DFT-PBE predicts that PdFe2Ti (P4mm, #99) has a lowest optical phonon at the zone centre (negative if imaginary) of 143.6 cm⁻¹.

DFT-PBE gives δ′-NbN a lowest optical phonon at the zone centre (negative if imaginary) of 169.7 cm⁻¹.